DFT results

r2SCAN predicts that the (103) tetragonal KBe₄P₃ surface (P4/mmm, No. 123) has an E_surf of 0.51 J/m2.